Computed values

crystal  space group  case  method  remark  ²⁵Mg isotropic hyperfine coupling constant [MHz]  axial component b of the ²⁵Mg hyperfine tensor (A_∥ = A_iso + 2b) [MHz]
MgO  Fm-3m  vanadium (V, which isn't a vacancy) on Mg's site, charge +2, spin 1/2, about D4h symmetry, nucleus: Mg with 6 O at 2.06 to 2.13 Å, 3.01 Å from the atom with the most spin, mean of 4 alike  hybrid DFT (HSE06)  the isotropic part lacks core polarization  -1.43  -0.22